compound  symmetry  system  method  volume [Å³ per atom]
Sn2CSi5  Cmm2  at 1 GPa  DFT-r2SCAN  20.2